Compound	System	Functional	Remark	Result
silicon dangling bond with back bonds to two oxygen atoms and one silicon atom near the interface of SiO2 with Si0.75Ge0.25(110) strained to match the silicon lattice	1.4 Å into the amorphous SiO2 from interface 1, total charge 0, reaction: Si• + HCl → Si-Cl + H	HISS	one path at one site in one model; not checked against measurements	forward barrier 0.77 eV; reverse barrier 0.90 eV; reaction energy (final less initial state) -0.13 eV
silicon dangling bond back-bonded to three carbon atoms near the interface of SiO2 on the polar basal faces of 4H-SiC (model #2)	0.7 Å into the 4H-SiC from interface 1, the Si face, (0001), of 4H-SiC against SiO2, total charge 0, reaction: Si• + H2 → Si-H + H	RPBE	one path at one site in one model; no saddle lies above both ends; the same calculation in HSE06 missed its lab check	forward barrier 0.70 eV
regular Si-N bond near the interface of Si3N4 on the polar faces of GaN	1.1 Å into the amorphous Si3N4 from interface 2, the N face, (000-1), of GaN against Si3N4, total charge 0, reaction: Si-N + H2 → Si-H + H-N	DFT (r2SCAN)	one path at one site in one model; the bonds that change differ from those named; not checked against measurements	forward barrier 2.38 eV; reverse barrier 2.24 eV; reaction energy (final less initial state) 0.14 eV
O vacancy in the vicinity of the a-InGaZnO4/a-SiO2 interface (model no. 2)	3.4 Å into the amorphous InGaZnO4 from interface 2, total charge 0, reaction: the O vacancy + H2 → 2 H on its cations	DFT (r2SCAN)	one path at one site in one model; not checked against measurements	forward barrier 0.54 eV; reverse barrier 0.84 eV; reaction energy (final less initial state) -0.30 eV
•Si≡Si3 defect near the Al2O3/Si(001) interface	0.5 Å into the Si from interface 2, the lower (001) face of Si against Al2O3, total charge 0, reaction: Si• + H2 → Si-H + H	LC-ωPBE	one path at one site in one model; the released atom ends up bonded, not free; the same calculation in HSE06 missed its lab check	forward barrier 0.96 eV; reverse barrier 1.03 eV; reaction energy (final less initial state) -0.06 eV
Ge_2Si≡Ge• defect near the interface of SiO2 on unstrained Si0.25Ge0.75(001)	0.5 Å into the Si0.25Ge0.75 from interface 2, total charge 0, reaction: Ge-H → bare Ge + H in a nearby bond	HISS	one path at one site in one model; the same calculation in HSE06 missed its lab check	forward barrier 2.68 eV
As DB (neighbors: 2 Ga, 1 Al) near the Al2O3/GaAs(001) interface (As-terminated GaAs)	1.0 Å into the GaAs from interface 2, the lower As-terminated (001) face of GaAs against Al2O3, total charge 0, reaction: As• + H2 → As-H + H	HISS	one path at one site in one model; the released atom ends up bonded, not free; not checked against measurements	forward barrier 0.67 eV
Si dangling bond back-bonded to two Si and one O near the HfSiO4/Si(001) interface	0.6 Å into the Si from interface 2, the lower (001) face of Si against HfSiO4, total charge 0, reaction: Si-H → bare Si + H in a nearby bond	HISS	one path at one site in one model; the same calculation in HSE06 missed its lab check	forward barrier 3.01 eV
threefold-coordinated Si atom (O_3≡Si•) near the interface of SiO2 on Si(001) (model 2)	2.6 Å into the amorphous SiO2 from interface 1, total charge 0, reaction: Si• + HF → Si-F + H	LC-ωPBE	one path at one site in one model; the released atom ends up bonded, not free; may include a change elsewhere in the stack; the reactants have a lower arrangement; not checked against measurements	forward barrier 0.64 eV
O vacancy near the interface between amorphous Al2O3 and bixbyite In2O3(001), Al2O3 on top	4.8 Å into the bixbyite In2O3 from interface 2, total charge 0, reaction: the O vacancy + H2 → 2 H on its cations	DFT (r2SCAN)	one path at one site in one model; not checked against measurements	forward barrier 0.63 eV; reverse barrier 1.40 eV; reaction energy (final less initial state) -0.77 eV
regular Al-O bond near the interface of Al2O3 on GaN(0001)	1.6 Å into the amorphous Al2O3 from interface 1, the Ga face, (0001), of GaN against Al2O3, total charge 0, reaction: among the atoms of Al-O + HF, a step that breaks O-Al, Al-O and O-Al and forms Ga-O, O-Al, O-Al, O-Al, Al-O and Al-F	HISS	one path at one site in one model; a more direct path may be much lower; not checked against measurements	forward barrier 1.05 eV; reverse barrier 1.32 eV
non-defect O atom near the interface of a-In3GaZn2O8 with an a-Al2O3 overlayer	2.8 Å into the amorphous In3GaZn2O8 from interface 2, total charge +1, reaction: O-H → H on another O, sought towards the channel's middle	HISS	one path at one site in one model; not checked against measurements	forward barrier 0.19 eV; reverse barrier 0.21 eV; reaction energy (final less initial state) -0.02 eV